At the PBEsol level, TiGaAl (I41md) shows a density of states within about 0.4 eV of the Fermi energy of 0.424 states/eV per atom.
According to PBEsol, Pb2SnNb3O9 (P-3m1) (-1.6% biaxial strain in the (0001) plane) has a density of states within about 0.4 eV of the Fermi energy of 0.349 states/eV per atom, a total energy per atom referenced to zero strain of 1.056 meV atom⁻¹ and a mean in-plane stress σ∥ (positive = tensile) of -0.879 GPa.
At the PBEsol level, monoclinic Mn2PCl (No. 8) (under biaxial strain of +2.4% in the (001) plane) shows a density of states within about 0.4 eV of the Fermi energy of 0.674 states/eV per atom, a highest spin magnetic moment among all atomic sites of 3.300 μ_B, a total energy per atom referenced to zero strain of 6.962 meV atom⁻¹ and a mean in-plane stress σ∥ (positive = tensile) of 2.844 GPa.
According to PBE, monoclinic InAg7O4 (No. 12) has a density of states within about 0.4 eV of the Fermi energy of 0.080 states/eV per atom.